The initial uptake of tetrakis(dimethylamido)hafnium after the inhibitor butanoic acid (100 Pa; a layer with a one-molecule gap in each cell wherever it stays) on clean W(110) vs. a-Si3N4 bearing 4.3 NH2/nm² and 4.3 NH/nm² (precursor pressure of 10 Pa) was studied in transition-state theory on r2SCAN+rVV10 (no better than guessing on published processes) (remark: this method missed its lab check on sticking probabilities; first steps on ideal surfaces, not a film's selectivity; one patch of a glass that a learned potential made; the slab has a lower form; this approach missed its lab check on selectivity; uptake on Si3N4 is rough; uptake on W(110) is rough), where its log10(R_W(110)/R_Si3N4) for uptake at 150 °C equals 24.4, its log10(R_W(110)/R_Si3N4) for uptake at 250 °C equals 19.9 and its log10(R_W(110)/R_Si3N4) for uptake at 350 °C equals 16.7.